Crystal; Case; Method; Remark; Result
acetic acid adsorbed on Si(111), with one OH on each top Si atom; undissociated, 0.87 molecules/nm²; rev-vdW-DF2//r²SCAN+rVV10; "not checked against measurements; an idealized termination"; adsorption energy E_ads (negative = exothermic) -0.75 eV
interstitially incorporated C close to where the SiO₂ film meets the 4H-SiC(112̄0) substrate; 1.3 Å into the amorphous SiO2 from interface 2, bonded to 1 C + 1 H + 1 O + 1 Si at charge +2, bonded to 1 O + 2 Si at charge -2; TASK; "one site in one model; shallow levels aren't counted; the defect moves or rebonds away from this site"; "stable charge state at the VBM of 4H-SiC 2 e; q(E_F = E_C), 4H-SiC 0.00 e"